Computed values

When an Al atom (bonded to 6 O at 1.83 to 1.99 Å; 2.6 Å into the amorphous Al2O3 from the interface) in a stack of a-Al2O3-coated SnO(001) is calculated with r2SCAN ΔSCF on HSE06+D3(BJ) geometries (remark: atoms' shifts narrowly missed their lab check; one small model of the interface; the frozen core made Al's shifts 12% off in test molecules), the core-level Al 2p binding-energy shift (relative to the mean line inside the amorphous Al2O3) is -0.45 eV.

We ran HSE06 hybrid DFT on Ge on Al's site in α-Al2O3 [R-3c] (charge -2, spin 1/2, about C3 symmetry, nucleus: Al with 6 O at 1.84 to 2.00 Å, 4.52 Å from the atom with the most spin, mean of 3 alike) (remark: this charge is never the stable one; the isotropic part lacks core polarization) and found that its principal ²⁷Al hyperfine value (smallest in size) is 5.38 MHz, its principal ²⁷Al hyperfine value (middle in size) is 5.61 MHz and its principal ²⁷Al hyperfine value (largest in size) is 7.22 MHz.

We ran r2SCAN on r2SCAN+rVV10 geometries on a surface N atom (bonded to 2 Si, and to Zn of the adsorbate; 0.2 Å below the adsorbate-free surface's top heavy atom; N-Si 1.63 to 1.74 Å, N-adsorbate Zn 2.17 Å) beside reacted ZnEt2 (split into C2H5Zn (on N and Si) and C2H5 (on Si)) on bare β-Si3N4(0001) (coverage 0.67 per nm²) (remark: the surface is metastable, as it has a lower form; other products may be lower) and found that its Bader charge of N (ground state) is -2.11 e and its Bader charge of N (with the core hole, counting its charge) is -1.63 e.

When Mn replacing Hf in hafnium silicate (HfSiO4) [I4_1/amd] (lowest-energy configuration for each charge state) is calculated with r2SCAN meta-GGA (remark: not checked against measurements), the transition level above valence band (0/-1) is 1.10 eV, the pressure coefficient of the transition level's height above the valence band (0/-1) is 17 meV/GPa and the pressure coefficient of the transition level's depth below the conduction band (0/-1) is 8 meV/GPa.

When a Hf atom (bonded to 8 O at 2.03 to 2.75 Å; 3.7 Å into the amorphous HfO2 from the interface) in a stack of amorphous HfO2 on amorphous InGaZn4O7 is calculated with r2SCAN ΔSCF on HSE06 geometries (remark: atoms' shifts narrowly missed their lab check; one small model of the interface; the frozen core made Hf's shifts 21% too large in test molecules), the core-level Hf 4f binding-energy shift (relative to the mean line inside the amorphous HfO2) is 0.34 eV.

When gaseous NHCl (name: chlorohydridonitrogen) is calculated with r2SCAN-D4//ωB97X-D3(BJ) (remark: not checked against measurements; a ground state's spin is unsure), the adiabatic ionization energy is 10.36 eV.

We ran RPBE//rev-vdW-DF2 on the bond-breaking step CH3OH* → CH2OH* + H* on bromine-precovered molybdenum (110), 6.2 Br nm⁻² (surface cell area 1.12 nm²) and found that its activation barrier from the adsorbed reactant is 1.25 eV, its reverse activation barrier from the separately adsorbed products is 0.96 eV and its energy of the transition state less that on the clean surface, both relative to the gas is 0.58 eV.

We ran ωB97M-V//r2SCAN+rVV10 on the reaction Hf(CH3CN)2* + 4 F* → Hf vacancy + HfF4(CH3CN)2(g) at a top Hf atom (originally bonded to already come out onto the surface, 6.3 Å from its site, and has 6 F) on fluorinated monoclinic HfO2(-111), with 18.3 F per nm² (in a rebuilt form of the surface, 1.31 nm² cell) (remark: not checked against measurements; the surface has many rebuilt forms, and lower ones may exist; the surface is metastable, as it has a lower form) and found that its desorption energy of the etch product is 4.54 eV.

We ran r2SCAN ΔSCF on HSE06 geometries on a Si atom (bonded to 4 O at 1.60 to 1.62 Å; 6.0 Å into the amorphous SiO2 from the interface) in a stack of SiO2 on Si(001) (model 4) (remark: atoms' shifts narrowly missed their lab check; one small model of the interface; the frozen core made Si's shifts 12% too large in test molecules; includes this model's interface dipole) and found that its core-level Si 2p binding-energy shift (relative to the mean line inside the Si) is 4.06 eV.

We ran transition-state theory on HSE06-D3(BJ)//r2SCAN+rVV10 on the reaction Mo(CO)6 → Mo(CO)5* + CO at a full inhibitor layer of butyltrihydroxysilane (bound by Si(nBu)(OH)3 + H* → SiC4H11O2* + H2O; 2.8 per nm²), less one molecule per cell, on amorphous SiO2 with 4.1 OH per nm² (1.45 nm² cell, gas at 10 Pa) (remark: not checked against measurements; an unconfirmed saddle; one patch of a glass that a learned potential made; the separated products may be too high; the slab has a lower form; with estimated vibrations) and found that its log10 of the net rate per site in s⁻¹, ignoring competing reactions (150 °C) is -7.4, its log10 of the net rate per site in s⁻¹, ignoring competing reactions (250 °C) is -6.2 and its log10 of the net rate per site in s⁻¹, ignoring competing reactions (350 °C) is -5.3.

We ran r2SCAN meta-GGA on interstitial O in amorphous InGaZnO4 of low density (4.75 g/cm³) (at a site where it rests at charge 0 as a peroxide ion, with O bonded to Zn at 1.95 Å, In at 2.15 Å, and O bonded to Zn at 2.12 Å, In at 2.29 Å, In at 2.31 Å, Fermi level at the conduction band minimum, against ½O2) (remark: a learned potential made the glass; not checked against measurements, and a related check on crystals missed; a single hole may be bound too weakly; one site in one model) and found that its formation energy (charge -1) is 0.01 eV.

When NO on (2×1) Si0.5Ge0.5(100) with the dimer dangling bonds saturated by hydrogen, one H per dimer atom (molecular adsorption, coverage 0.82 nm⁻²) is calculated with r2SCAN+rVV10 (remark: one random arrangement of the alloy; at best metastable, as a reacted form is lower in r2SCAN+rVV10), the shortest nonbonded distance from adsorbate N to surface Ge is 3.02 Å and the largest change in N-O bond length on adsorption is 0.006 Å.

We ran LAK ΔSCF on r2SCAN geometries on an O atom (neighbours Zn at 1.98 Å (which has 4 O), In at 2.08 Å (5 O), In at 2.12 Å (5 O)) in amorphous phase of In-Ga-Zn-O with 5:1:3 cation stoichiometry (melt-quench model no. 4, without defects) (remark: not checked against measurements; a learned potential made the glass) and found that its core-level O 1s binding-energy shift (relative to its element's mean in the defect-free film) is -0.66 eV.

We ran r2SCAN meta-GGA on the Al-enriched APB on (1 1 1) with fault vector 1/2[1 -1 1] in CsCl-type OsAl and found that its excess volume per area (against the perfect crystal with as many atoms) is 0.21 Å, its shortest Al-Al distance is 2.69 Å, its shortest Al-Os distance is 2.53 Å and its shortest Os-Os distance is 2.54 Å.

We ran HSE06 hybrid DFT on the Cl interstitial in rhombohedral molybdenum disulphide (remark: a lower state may be missing; this method missed its lab check) and found that its transition level above valence band (+1/-1) is 0.69 eV and its transition level below conduction band (+1/-1) is 0.65 eV.

When a substitutional Cr atom in germanium (Ge) (overall spin moment 3 μB when the defect charge is -1, 4 μB when it is -2) is calculated with HSE06 hybrid DFT (remark: this level is far from its measurements; such values missed their lab check), the relaxation energy (charge -1, from the geometry of charge -2) is 0.12 eV, the Huang Rhys factor (charge -1, from the geometry of charge -2) is 12, the effective phonon energy (charge -1, along the -1/-2 configuration coordinate) is 10 meV, the relaxation energy (charge -2, from the geometry of charge -1) is 0.09 eV, the Huang Rhys factor (charge -2, from the geometry of charge -1) is 11 and the effective phonon energy (charge -2, along the -1/-2 configuration coordinate) is 8 meV.

We ran r2SCAN+rVV10 on a single SnTe sheet adopting the SnS crystal structure (at +4% strain along the armchair axis with the other axis held, in a form with the polar displacement turned along the zigzag axis, on the polar form's lattice) (remark: not checked against measurements) and found that its energy relative to the polar form is 61.88 meV per 4-atom cell.

When wurtzite-type AlN with boron substituted on 8.33% of the cation sites ((0001) film, -3% epitaxial strain, one Al44B4N48 SQS supercell) is calculated with r2SCAN+rVV10, the volume per cation site is 19.04 Å³, the c/a ratio is 1.679, the mean internal parameter u is 0.3742 and the mean in-plane stress (positive if tensile) is -17.1 GPa.

We ran r2SCAN-D4//ωB97X-D3(BJ) on dissociative electron capture by gaseous SiF2Br2 to give SiFBr2 + F⁻ (remark: not checked against measurements) and found that its thermochemical threshold energy at 0 K is 3.16 eV.

We ran LC-ωPBE-D3(BJ)/SMD//B3LYP-D4 on the breaking of the Si-N bond in a cluster model of SiCN, Si(CH3)2(NH2)-NHSiH3, on reaction with HF2⁻ in the aqueous phase (extra explicit waters: 3, etchant: 1 M, mechanism: associative) (remark: this method missed its lab check; in ωB97M-V/SMD it lies below a neighboring minimum, so is no barrier from that side) and found that its Gibbs energy of the second transition state relative to the separated reactants (2 H transfers, 25 °C) is 62.1 kJ/mol and its Gibbs energy of the third transition state relative to the separated reactants (Si-N breaks and H transfer, 25 °C) is 59.4 kJ/mol.

When a short-circuited Ti(0001)/wurtzite GaN(0001)/Ti(0001) capacitor (8 cation planes thick, hcp Ti strained to fit the film, single domain, at the interface that the polarization points away from) is calculated with r2SCAN+rVV10 (remark: not checked against measurements; an electrode reconstructed; an interface reacted), the distance from the film's outermost cations to the electrode's first plane is 2.19 Å, the buckling of the electrode's first plane is 0.57 Å, the Bader charge of the nearer half of the electrode is 18.12 e/nm², the mean Bader charge of the film's outermost N is -1.78 e and the greatest height of the film's N beyond its outermost cations is 3.55 Å.

We ran r2SCAN+rVV10 on the reaction Ga* + F* + Al(CH3)3(g) → Ga(CH3)* + AlF(CH3)2(g) at a top Ga atom (originally bonded to 5 F) on GaF3(01-12) at its fivefold site (2.01 nm² surface cell) (remark: not checked against measurements; a state may be metastable) and found that its reaction energy of the ligand's uptake is -0.59 eV.

We ran harmonic transition-state theory on RPBE//rev-vdW-DF2 on CH2CCHCH(ads) → CHCHCCH(ads) + H(ads) on the Ru(10-15) surface and found that its log10 of the forward rate constant in s⁻¹ (200 °C) is 8.0, its log10 of the forward rate constant in s⁻¹ (300 °C) is 8.9, its log10 of the forward rate constant in s⁻¹ (400 °C) is 9.5 and its log10 of the backward rate constant in s⁻¹ (300 °C, per site at unit coverages) is 5.8.

When Al replacing Hf in HZO (HfZrO4) [Pc] (polar orthorhombic phase, Hf and Zr in alternate (001) planes, charge +1, spin 1, about C1 symmetry, nucleus: O with 1 Al at 1.88 Å and 2 Zr at 2.06 to 2.22 Å, 2.61 Å from the atom with the most spin) is calculated with r2SCAN on HSE06 geometries (remark: a lower, rearranged state exists; the sign means little, as η is near 1), the quadrupole coupling eQVzz/h of ¹⁷O is -2.35 MHz.

We ran DFT (PBEsol) on GaN (wurtzite), Zn content 4.17% and Ge content 4.17% of cation sites (no applied stress, one SQS realization with cell contents Ga44Zn2Ge2N48, uniformly poled (one domain)) (remark: not checked against measurements) and found that its piezoelectric constant e33 is 0.74 C/m², its piezoelectric constant e31 is -0.43 C/m², its piezoelectric constant e15 is -0.29 C/m² and its piezoelectric constant e31,f of a clamped film is -0.61 C/m².

When the attack of aqueous HF on GeH(SiH3)F–H (molecular model of SiGe) with Ge–H bond rupture (microsolvated by 3 extra waters, 1 mol/L etchant, direct reaction without forming an adduct, not the most favorable path found) is calculated with DLPNO-CCSD(T)/CBS//B3LYP-D4 plus ωB97M-V/SMD solvation (remark: this method missed its lab check; ωB97M-V's barriers for Ge and SiGe are far above those from measured etch rates), the Gibbs energy barrier at 25 °C (largest rise from the reactants or any minimum reached first) is 145.8 kJ/mol.

When a single Mo adatom on fcc Co(100) is calculated with transition-state theory on RPBE (remark: the same calculation in r2SCAN+rVV10 missed its lab check on barriers), the rate per path of hopping in the easiest direction (25 °C) is 6.9 s⁻¹, the rate per path of hopping in the easiest direction (100 °C) is 1400 s⁻¹, the rate per path of hopping in the easiest direction (250 °C) is 600000 s⁻¹ and the rate per path of hopping in the easiest direction (400 °C) is 1.7e+07 s⁻¹.

When *H2O + *I → *HI + *OH on the mixed Al/Ni-terminated NiAl(110) surface is calculated with rev-vdW-DF2, the O-H distance in the transition state (breaking bond) is 1.56 Å, the H-I distance in the transition state (forming bond) is 1.74 Å, the magnitude of the transition state's imaginary frequency (rigid slab) is 141 cm-1, the net Bader charge on the adsorbate in the transition state is -0.85 e and the zero-point correction to the forward barrier is -0.15 eV.

We ran ωB97M-V//PBE0-D3(BJ) on the gas-phase reaction [CaBr2]2 → 2 CaBr2 (remark: not checked against measurements) and found that its dissociation enthalpy at 298 K is 205.5 kJ/mol, its Gibbs energy of reaction at 298 K and 1 bar is 158 kJ/mol, its Gibbs energy of reaction at 500 K and 1 bar is 126 kJ/mol and its Gibbs energy of reaction at 700 K and 1 bar is 94 kJ/mol.

When a complex of F replacing O and Mg replacing Zn in zinc oxide (ZnO) (charge +1, atom: Mg with 3 O at 1.93 to 1.94 Å and 1 F at 1.97 Å, part of the defect) is calculated with r2SCAN meta-GGA, the Bader charge of Mg (ground state) is 1.67 e.

We ran harmonic transition-state theory on r2SCAN+rVV10//rev-vdW-DF2 on the reaction SiC* → C* + Si* on Si-terminated NiSi2(111) (remark: the same calculation in rev-vdW-DF2 missed its lab check on barriers; the surface itself rearranges) and found that its log10 of the forward rate constant in s⁻¹ (200 °C) is 1.1, its log10 of the forward rate constant in s⁻¹ (300 °C) is 3.1, its log10 of the forward rate constant in s⁻¹ (400 °C) is 4.6 and its log10 of the backward rate constant in s⁻¹ (300 °C, per site at unit coverages) is 8.1.

We ran CCSD(T)//ωB97X-D3(BJ) on the gas-phase dissociative ionization e⁻ + GaCl(NMe2) → Ga(NMe2) + Cl⁺ + 2 e⁻ (remark: not checked against measurements) and found that its thermochemical threshold energy at 0 K is 15.33 eV.